[DFT (PBE)] N3TaW2 in No. 187, C at the N position (C(N)) (next to 6 W), 1/12 substitution: a-axis length = 2.910 Å, lattice parameter c = 8.651 Å, avg. dopant–NN distance (6 neighbors) = 2.181 Å, change in cell volume per atom = 0.129 %
[DFT (PBEsol)] C15 Zn2Zr in No. 227: electronic density of states near the Fermi level (within about 0.4 eV) = 0.947 states/eV per atom